DFT results

With HSE, we obtain for Ni4Ir3 (Imm2) (remark: doubtful: it includes the strain energy of another functional's geometry) a formation enthalpy of -0.01 eV atom⁻¹.

Calculations on Ta3CuAu2Zn6 (Cmmm) with HSE yield a formation enthalpy of -0.11 eV atom⁻¹.